Computed values

At the HSE06 hybrid DFT level, a Zn$_{\mathrm{Si}}$-V$_{\mathrm{Si}}$ pair in diamond cubic elemental silicon in Fd-3m, No. 227 (charge -1, spin 1/2, about Cs symmetry, nucleus: Si with 3 Si at 2.36 to 2.39 Å and 1 Zn at 2.78 Å, with the most spin) (remark: the isotropic part lacks core polarization) shows an eigenvalue of A(²⁹Si) closest to zero of -242 MHz, a ²⁹Si principal hyperfine coupling constant (intermediate in magnitude) of -243 MHz and a ²⁹Si principal hyperfine coupling constant of largest magnitude of -311 MHz.